First-principles data

According to GGA-PBEsol, the (11-20) face of ordered MgS0.5Se0.5 [R-3m] (3.8 Å thick) has an E_vac − E_CBM of 3.5 eV.